DFT results

ErP5O14 in Pnma; r2SCAN; electron effective mass: 0.54 m_0
trigonal cesium thallium magnesium bromide CsTlMgBr6 in P312; r2SCAN+rVV10; electron effective mass: 1.10 m_0
YbCoH3 in Pm-3m; r2SCAN; electron effective mass: 2.30 m_0
tetragonal mercury aluminum oxide HgAl2O4 in I-4; r2SCAN; electron effective mass: 0.40 m_0
monoclinic Cr1 Na3 O8 P2 in C2/m; r2SCAN+U; electron effective mass: 24.00 m_0
triclinic C12H18MoS6 in P-1; r2SCAN+rVV10; electron effective mass: 5.20 m_0
tetragonal C4H2P2OCl4 in P-421m; r2SCAN+rVV10; electron effective mass: 6.60 m_0
triclinic C9H9N3O5 in P-1; r2SCAN+rVV10; electron effective mass: 3.90 m_0
CuPt-ordered InGaAs2 in R3m; r2SCAN+rVV10; electron effective mass: 0.03 m_0
triclinic cesium copper iodide Cs2CuI8 in P-1; r2SCAN+rVV10; electron effective mass: 1.40 m_0
tetragonal francium platinum oxide Fr2PtO2 in I4/mmm; r2SCAN+rVV10; electron effective mass: 41.00 m_0
TlPbSbCl6 in P-31c; r2SCAN+rVV10; electron effective mass: 0.73 m_0
monoclinic C4H5F2NO2 in P21/c; r2SCAN+rVV10; electron effective mass: 3.40 m_0
monoclinic barium yttrium copper selenide BaYCuSe3 in P21/m; r2SCAN+rVV10; electron effective mass: 0.52 m_0
trigonal thallium chromium tin sulfide Tl2Cr2SnS6 in P-31m; r2SCAN; electron effective mass: 0.51 m_0
monoclinic sodium uranium tin selenide Na2USnSe4 in P2/m; r2SCAN+rVV10; electron effective mass: 10.00 m_0
monoclinic F2 O4 Pb2 Se1 in C2/c; r2SCAN; electron effective mass: 1.10 m_0
BiZrTaO6 in P-31c; r2SCAN; electron effective mass: 0.85 m_0
triclinic C9H8O4 in P-1; r2SCAN+rVV10; electron effective mass: 8.70 m_0
monoclinic sodium yttrium neptunium sulfide Na3YNp2S6 in C2/m; r2SCAN; electron effective mass: 0.42 m_0
cubic cesium lithium americium bromide Cs2LiAmBr6 in Fm-3m; r2SCAN+rVV10; electron effective mass: 4.30 m_0
Sr3Mn2O7 in I4/mmm; r2SCAN+U; electron effective mass: 0.42 m_0
CsGdTe2 in P63/mmc; r2SCAN+rVV10; electron effective mass: 0.57 m_0
La2(SeO3)3 in Pnma; r2SCAN; electron effective mass: 2.90 m_0